Simulation summary

Crystal, Space group, System, Functional, Remark, Surface energy [J/m2]
RbHS, R3m, "(11-20) surface, 15.5 Å film", r2SCAN, -, 0.21
orthorhombic Ga5Co6Fe, "Cmmm, no. 65", "(010) surface, 18.1 Å thick layer", PBEsol, -, 1.63
tetragonal RhZnLaGe2, "I-4m2, no. 119", "(100) surface, 6.2 Å thick layer", optB88-vdW, doubtful: it includes the strain energy of another functional's geometry, 1.25
Nb2Ti3C5, C2/m, "(100) surface, 17.8 Å film", LDA, doubtful: it includes the strain energy of another functional's geometry, 4.07